Calculated properties

ferroelectric orthorhombic HfO<sub>2</sub>, Y<sub>Hf</sub>, charge +1, spin 1, about C1 symmetry, nucleus: O with 3 Hf at 2.07 to 2.18 Å, 6.69 Å from the atom with the most spin; DD-PBE0 on HSE06 geometries (remark: a lower, rearranged state exists; the defect's images may have set the spin's place; the electron may be partly the host's own); isotropic ¹⁷O hyperfine constant A<sub>iso</sub>: -3.13 MHz; anisotropic part b of the ¹⁷O hyperfine interaction (A∥ = a<sub>iso</sub> + 2b): -3.74 MHz; ¹⁷O nuclear quadrupole coupling e²Qq/h: 0.87 MHz; ∫(ρ↑ − ρ↓) dV over the atom's Voronoi cell: 0.042 electrons
monoclinic ZrO<sub>2</sub> (P2<sub>1</sub>/c, #14), Nb<sub>Zr</sub>, charge -1, spin 1, about C1 symmetry, nucleus: O with 2 Zr at 2.01 to 2.09 Å and 1 Nb at 2.13 Å, 2.13 Å from the atom with the most spin; r²SCAN on HSE06 geometries (remark: in a test radical the isotropic part was over 25% off the all-electron value); isotropic ¹⁷O hyperfine constant A<sub>iso</sub>: -0.40 MHz; anisotropic part b of the ¹⁷O hyperfine interaction (A∥ = a<sub>iso</sub> + 2b): 1.09 MHz